CoCu in R-3m, no. 166, (11-20) slab, 5.0 Å thick / r2SCAN / net magnetic moment μ: 0.96 Bohr magnetons per atom
TiFe2Rh, film with its surfaces parallel to the (110) planes, with a thickness of about 8 Å / PBEsol+SOC (remark: doubtful) / net magnetic moment μ: 1.10 Bohr magnetons per atom
Ba2UMnS6 in Fm-3m, no. 225 / r2SCANh / net magnetic moment μ: 0.50 Bohr magnetons per atom
Mn5CuGe2 in Amm2, no. 38 / PBEsol / net magnetic moment μ: 1.06 Bohr magnetons per atom
Fe2Ge, film with its surfaces parallel to the (10-10) planes, ca. 11 Å thick, outermost iron exchanged for cobalt / HSE12s / net magnetic moment μ: 1.86 Bohr magnetons per atom
RbCuMnTe2 in F222, no. 22 / HSE06 / net magnetic moment μ: 1.00 Bohr magnetons per atom
Ni2Cu in C2/c, (001) surface, 10.1 Å film / PBEsol / net magnetic moment μ: 0.34 Bohr magnetons per atom
MnNi2S6 in C2/m, sheet, 1 layer / MS1 / net magnetic moment μ: 0.33 Bohr magnetons per atom